Computed values

crystal, symmetry, case, theory, remark, result
bare TiN(100), -, "Co atom (bonded to 4 C, and to N and Ti of the surface) of intact adsorbed CoCp(CO)2, coverage 0.86 per nm²", RPBE ΔSCF on r2SCAN+rVV10 geometries, "not checked against measurements; partly dissociated, with a bond stretched by over 18%; less sure for a transition metal in a compound", "core-level Co 2p3/2 binding-energy shift (relative to Co bonded to 7 C in gaseous CoCp(CO)2, after adding the adsorbate-free surface's work function) -4.35 eV"
one Ar atom on free-standing graphene with a six-atom hole (one ring) whose 6 rim atoms are replaced by N, -, -, transition-state theory on rev-vdW-DF2 on r2SCAN+rVV10 geometries, "not checked against measurements; rough, by a factor of ten or more; no tunnelling", base-10 logarithm of the membrane-crossing rate per opening in s⁻¹ from the gas phase at 1 bar and 25 °C -6.7; base-10 logarithm of the membrane-crossing rate per opening in s⁻¹ from the gas phase at 1 bar and 400 °C 0.5
elementary step CH3CHCH2* → CH3CHCH* + H* on the Al-terminated (110) surface of γ-TiAl, -, -, rev-vdW-DF2, not checked against measurements, ΔE_rxn (species adsorbed separately) -0.58 eV
interface-adjacent O vacancy for o-Hf0.5Zr0.5O2(100) on a-SiO2, -, "1.8 Å into the amorphous SiO2 from interface 1, total charge 0, reaction: Si-Si + a free H atom → Si• + H-Si, or a bridge of H", r2SCAN+rVV10, one path at one site in one model; an end point may not be fully relaxed; may include a change elsewhere in the stack; the path dips below its end; not checked against measurements, reaction energy (negative = exothermic) -0.41 eV
Si(100)-(2×1)-H phase with all dimers doubly occupied as H–Si–Si–H, -, "band of the bend of SiH bonded to three Si (2 modes per cell) at the reacting site before the step Si-H* + Hf(NEtMe)4 → Si-NEtMe* + HfH(NEtMe)3, 1.2 nm² cell", r2SCAN+rVV10, -, harmonic vibrational frequency of the band's lowest mode 613 1/cm; harmonic wavenumber of the highest mode in the band 621 1/cm
alpha-quartz SiO2, P3221, "P on Si's site next to a vacancy of O, in its lowest form at each charge", r²SCAN, not checked against measurements, "relaxation volume at charge +1, Fermi level at the top of the valence band -19.9 Å3; ΔV_rel (q = +1, EF = EC) -5.0 Å3; biaxial strain coefficient of the formation energy ((001) plane, tensile strain positive) in charge state +1, Fermi energy at the valence-band maximum 82 meV/%; rate of change of the formation energy with uniaxial-stress tensile strain along [100], q = +1, Fermi energy at the valence band edge, lowest value over orientations 14 meV/%; upper limit over orientations of the formation energy vs. tensile strain slope, uniaxial stress along [100], charge +1, Fermi energy at the valence band edge 69 meV/%"
polar orthorhombic ZrO2 (space group 29) with a cation-site Ce fraction of 6.25%, -, "(111) film at -1% biaxial strain, one quasi-random Zr30Ce2O64 cell, uniform polarization reversal with oxygen crossing the cation planes, through Pbcm", DFT-LDA, the same calculation in r2SCAN+rVV10 missed its lab check; real films switch at far lower fields, "intrinsic switching field from the maximum slope of the energy path, forward 15.1 MV/cm; homogeneous-switching coercive field from the path's steepest slope, backward 14.8 MV/cm"
nickel monosilicide, "Pnma, #62", "vacancy-mediated Ga diffusion, on Si's site, paired with a vacancy of Si, axes b < a < c", RPBE on r2SCAN geometries, not checked against measurements, solute–vacancy binding energy (positive = attractive) -0.04 eV
Ru(0001) with adsorbed H2S and no other surface species or termination layer, -, "coverage 0.99 per nm², intact", RPA@PBEsol//r2SCAN+rVV10, "this method missed its lab check; at best metastable, as a reacted form is lower in r2SCAN+rVV10", adsorption energy E_ads (negative = exothermic) -0.92 eV
4H-carborundum, -, "H at an interstitial site (H_{i}), 4H polytype, charge +1, no free-carrier scattering, 1e20 defects/cm³", HSE06 (partly with r2SCAN force constants) + T-matrix and Boltzmann transport, "the same calculation in r2SCAN missed its lab check on dopants that give free carriers; the defect's scattering is probably a little low; rough, as an atom is too loosely held to be harmonic", defect contribution to the mean phonon scattering rate at 2 THz 0.37 ns⁻¹; defect contribution to the mean phonon scattering rate at 3 THz 5.2 ns⁻¹; defect contribution to the mean phonon scattering rate at 4 THz 200 ns⁻¹; defect contribution to the mean phonon scattering rate at 6 THz 39 ns⁻¹; defect contribution to the mean phonon scattering rate at 8 THz 25 ns⁻¹; defect contribution to the mean phonon scattering rate at 12 THz 61 ns⁻¹
single titanium atom on free-standing graphene with a C monovacancy under a 2% biaxial tensile strain, -, -, RPBE on r2SCAN+rVV10 geometries, the same calculation in r2SCAN+rVV10 missed its lab check, "adsorption energy at the most stable site, relative to the isolated atom (positive = bound) 7.97 eV; saddle-point energy for passing through, measured from the free-atom limit -4.44 eV; energy at the most stable site relative to an adatom on the pristine sheet -6.61 eV; transition-state energy for passing through the sheet, relative to an adatom on the pristine sheet -3.09 eV"
clean InN(10-10) surface, -, "neutral Si atom on In's site, 1.61 nm² cell", r2SCAN+rVV10, -, Bader charge of the Si atom (in the top atomic layer) 2.94 e; Bader charge of the Si atom (in the second atomic layer) 3.13 e; Bader charge of the Si atom (in the third atomic layer) 3.10 e; Bader charge of the Si atom (in the fourth atomic layer) 3.10 e; Bader charge of the Si atom (in the sixth atomic layer) 3.10 e
H_i in a-In-Ga-Zn-O (In:Ga:Zn = 1:4:1), -, 174-atom sample no. 8, DD-PBE0, a learned potential made the glass; not checked against measurements, "charge transition level ε(+1/-1) below the CBM using the lowest-energy site of each charge state (-1 state restricted to the hydride) -0.08 eV; E_CBM − ε(+1/-1), each charge state in its own ground-state site 0.18 eV"
β-gallia, -, "N-F pair (N_{O}–F_{O}), charge 0, on the O site with 3 Ga at 1.84 to 1.94 Å and the O site with 4 Ga at 1.87 to 2.07 Å", r²SCAN, "such values missed their lab check, which had only other elements", "initial-state Ga 2p BE shift vs. the perfect crystal (avg. of 2 atoms, 1.6 Å from defect center) 0.04 eV; initial-state ΔBE(Ga 2p) vs. defect-free crystal (single atom at r = 2.6 Å from defect center) -0.28 eV; initial-state ΔEB(Ga 2p), defective minus perfect crystal, for a single atom 3.1 Å from the defect centre (lower signed value of 2 site types there) -0.30 eV; initial-state Ga 2p core-level binding energy shift relative to the pristine crystal for an atom 3.1 Å from the defect center (higher value of 2 inequivalent site types at that distance) 0.52 eV"
5-layer stack of WS2 in AbA BaB CbC BcB CbC stacking, -, "sites lettered from the bottom, anions in capitals", DFT-LDA, not checked against measurements, "lattice const. (fixed to the 1L value) 3.131 Å; potential step ΔV (upper minus lower vacuum) 79.0 mV; 2D polarization Pz (+z upward, normal to the layers) 0.699 pC/m"
amorphous In-Ga-Zn-O (In:Ga:Zn = 4:2:3), -, "Zn atom (bonded to 4 O at 1.91 to 2.00 Å) (the lower in coupling of 2 such), defect-free, quenched sample 3", r2SCAN with semicore states, "such values missed their lab check; a learned potential made the glass; the sign means little, as η is near 1", electric quadrupole interaction constant C_Q(⁶⁷Zn) 13.3 MHz
"AlN(0001), with OH on three in four of the top Al atoms and H2O on the rest", -, "band of the O-H stretch of OH bonded to Al (2 modes per cell), 1.0 nm² cell", rev-vdW-DF2, not checked against measurements; the slab has an unscreened polarization field, infrared intensity per cell for polarization perpendicular to the surface 16 km/mol
"initially bare Cu(100), after adsorbing 3.9 O per nm²", -, "removal of one surface atom as Cu(g), 1.01 nm² cell", RPBE//r2SCAN+rVV10, not checked against measurements; an upper bound, "lowest removal energy found among the sites, with any ligands supplied by the surface 3.43 eV"
a Ga dangling bond (backed by three As) near the interface of HfO2 on GaAs(110), -, "0.9 Å into the GaAs from interface 2, the lower (110) face of GaAs against HfO2", HISS, one site in one model; shallow levels aren't counted, charge state with minimum formation energy at the GaAs VBM 1 e; stable charge state for the Fermi level at the GaAs conduction band minimum -1 e
H2SO4 in an aqueous medium, -, "singlet, protonated at sulfuryl O ×2; ligand, in any protonation state: sulfate", ωB97M-V/SMD//B3LYP-D4 with no outer waters, -, q_IAO(most negative donor atom) -0.96 e; IAO partial charge of the most positively charged hydrogen atom 0.455 e
hydroxylated wz-ZnO(0001) (5.6 μ-OH nm⁻²), -, "surface O atom (bonded to 2 Zn, and to Zn of the adsorbate; 0.2 Å above the adsorbate-free surface's top heavy atom) beside the adsorbed product of the step O-ZnEt* + H2O → O-Zn(OH)* + C2H6 (earlier: ZnEt2 binds at O-H and loses Et as C2H6), coverage 0.92 per nm²", r2SCAN on r2SCAN+rVV10 geometries, the slab has an unscreened polarization field; the product may have lower forms, "Q_Bader of O (ground state) -1.21 e; Bader charge on core-ionised O, counting the hole's positive charge -0.77 e"
zinc blende indium(III) phosphide, "F-43m, #216", vanadium at the In position, DD-RSH-CAM, less sure for a partly filled d or f shell; a charge may not be stable; this method missed its lab check, trap level Et − Ev (0/-1) 1.44 eV; trap depth Ec − Et (0/-1) 0.01 eV
clean W(110), -, "AlCl3 adsorbed on a full inhibitor layer of (dimethylamino)trimethylsilane (bound by SiMe3(NMe2) → SiC5H14N* + ½ H2; 2.0 per nm²), less one molecule per cell,, 1.48 nm² cell, gas at 10 Pa", transition-state theory on rev-vdW-DF2//r2SCAN+rVV10, not checked against measurements; with estimated vibrations, "log10 of the equilibrium fractional coverage by the intact molecule at 250 °C, ignoring reactions 0.0"
C on B's site beside P on N's site in free-standing monolayer h-BN, -, -, dielectric-dependent range-separated hybrid r2SCAN, the conduction band edge is a weakly bound state; such values missed their lab check, trap depth Ec − Et (+1/0) 4.10 eV; trap depth Ec − Et (0/-1) 0.78 eV
gas-phase reaction Al(CH3CH(CH2)CH3)2(MeCp) → Al(CH3CH(CH2)CH3)(MeCp)(CH3) + CH3CHCH2, -, -, rev-vdW-DF2//PBE0-D3(BJ), not checked against measurements, ΔH_rxn at 298 K 77.0 kJ/mol
the gas-phase dissociative electron attachment e⁻ + RhCl2(OH) → RhCl(OH) + Cl⁻, -, -, r2SCAN-D4//ωB97X-D3(BJ), not checked against measurements; a ground state's spin is unsure, thermochemical threshold at 0 K -0.86 eV
dissociative electron capture by gaseous AlF(OH)2 to form the AlF(OH)⁻ anion and neutral OH, -, -, r2SCAN-D4//ωB97X-D3(BJ), not checked against measurements, thermochemical threshold at 0 K 3.79 eV
ligand-exchange equilibrium [Ti(H3SiO4)(OH)3(H2O)2] + H4SiO4 ⇌ [TiO(H3SiO4)2(H2O)3] + H2O in water, -, "ligand, in any protonation state: silicate", r2SCAN-D4/SMD//B3LYP-D4 with no outer waters, "not checked against measurements, and ωB97M-V/SMD's mean absolute error on binding constants is 8.1 log units", decadic logarithm of Keq at 25 °C -0.8
beta-trisilicon tetranitride, "P63/m, #176", "Os at the Si position (Os_{Si}), net spin 1 μB at charge -1 and 0 μB at charge -2, in a metastable form at charge -2", r²SCAN, one charge is never the lowest (negative U); a lower electronic state was found; such values missed their lab check, "energy released on relaxing charge state -1 from the equilibrium geometry of charge state -2 to its own 0.80 eV; Huang–Rhys factor in charge state -1, starting from the geometry of charge state -2 23; effective vibrational quantum ħΩ at charge -1 along the generalized coordinate Q between charge states -1 and -2 28 meV; energy released on relaxing charge state -2 from the equilibrium geometry of charge state -1 to its own 0.74 eV; Huang–Rhys factor in charge state -2, starting from the geometry of charge state -1 21; effective vibrational quantum ħΩ at charge -2 along the generalized coordinate Q between charge states -1 and -2 27 meV"
gaseous NO, -, name: nitric oxide, PBE0-D3(BJ)//ωB97X-D3(BJ), this method's mean absolute error is over its lab check's limit, adiabatic electron affinity Eea 0.20 eV
Ti-doped wurtzite Al0.75Sc0.25N with Ti on 12.5% of cation sites and charge-compensating vacancies on 4.17% of cation sites, -, "stress-free, one quasi-random Al28Sc12Ti6N48 cell, uniform polarization reversal through the layered hexagonal structure", r2SCAN+rVV10, -, mean anion displacement relative to the cations 0.844 Å; Z* of an anion averaged over its travel -3.07 e
(001)-oriented monoclinic HfO2 on amorphous SiO2, -, O atom (bonded to 1 H at 0.97 Å and 2 Si at 1.74 to 1.75 Å; bonded to the added H; 6.3 Å into the amorphous SiO2 from the interface) at interstitial H (charge +1; 6.7 Å into the amorphous SiO2 from the interface) in a stack, r2SCAN ΔSCF on HSE06 geometries, atoms' shifts narrowly missed their lab check; one small model of the interface, O 1s core-level shift relative to the same atom in the defect-free structure 4.23 eV